[RPBE] monoclinic indium aluminum gallium arsenide In4AlGaAs6 (space group #8) (remark: doubtful: it includes the strain energy of another functional's geometry): excess enthalpy over a mechanical mixture of Imm2 In2GaAs3 and Imm2 In2AlAs3 = 0.958 meV atom⁻¹